Computed values

| Crystal | Symmetry | Case | Method | Remark | Result |
|---|---|---|---|---|---|
| HfSn4S2Se8 | No. 156 | - | PET-OMat-S+D3(BJ) (machine-learned potential) | - | elastic stiffness constant C44 9.30 GPa; isotropic Poisson ratio (VRH) 0.260 |
| Pt3S2Te3Se | - | sheet | r²SCAN | - | formation energy -0.39 eV atom⁻¹ |
| TiV5 | No. 12 | - | r²SCAN | - | volume 13.9 A^3/atom |
| Li2AgInCl6 | No. 146 | Pb_In, on 1 of 4 sublattice sites | vdW-DF2 | doubtful: it includes the strain energy of another functional's geometry | ΔE_sub 0.82 eV |